[LDA] Cu7W6 (R-3m): density of states within about 0.4 eV of the Fermi energy = 0.722 states/eV per atom
[PBEsol] Co2PtNi2Al5 (P4/mmm): density of states within about 0.4 eV of the Fermi energy = 0.469 states/eV per atom, total energy minus that of the P4mm configuration in which 9% of pairs are unlike = 1.090 meV atom⁻¹
[r2SCAN] Sn3Bi2Sb6 (R3m), under 0.5 GPa: density of states within about 0.4 eV of the Fermi energy = 0.364 states/eV per atom
[LDA] ordered NbMo0.5W0.5Se4 (Pm), -2% (001) biaxial strain (remark: doubtful: the cells may differ in a second way, such as a distortion that only some of them made, so their differences needn't come from the stated change): density of states within about 0.4 eV of the Fermi energy = 0.434 states/eV per atom
[HSE06] Al3CuLiNiZr3 (P-62c): density of states within about 0.4 eV of the Fermi energy = 0.376 states/eV per atom
[r2SCAN] VSi2C3 (Cmc2_1), fixed MoSi2C3 cell: density of states within about 0.4 eV of the Fermi energy = 0.297 states/eV per atom, spin polarization near the Fermi level = 94.16 %, maximum local spin moment = 1.055 μ_B
[AM05] ZnAg2FeO4 (P2/m), ferromagnetic alignment: density of states within about 0.4 eV of the Fermi energy = 0.411 states/eV per atom, spin polarization near the Fermi level = -79.95 %, maximum local spin moment = 1.652 μ_B
[OFR2] Sn3Sb2Se3Te3 (C2/m): density of states within about 0.4 eV of the Fermi energy = 0.340 states/eV per atom